## monoclinic Ag3Pd3Sn2 (#6)
LDA results
calculated Eg: 0.00 eV

## GeSi5N8 (I-4), +3% biaxial strain in the (001) plane, other dimensions held
LDA results
calculated Eg: 3.17 eV

## Cd3ZnS3Se (P3m1)
HSE06 results
calculated Eg: 1.81 eV

## hexagonal VNbCP (#187), -1.6% biaxial strain in the (10-10) plane
MS2 results
calculated Eg: 0.00 eV

## CdHgPF (P-6m2)
LAK results
calculated Eg: 0.00 eV

## tetragonal CaMgNH (#109)
r2SCAN0 results
calculated Eg: 3.67 eV

## trigonal ordered ZnS0.5Se0.5 (#156)
GLLB-SC results
calculated Eg: 2.49 eV

## tetragonal LuSiGeNbO8 (#119), at 4 GPa
HSE06+D3(BJ)-ATM results
calculated Eg: 4.49 eV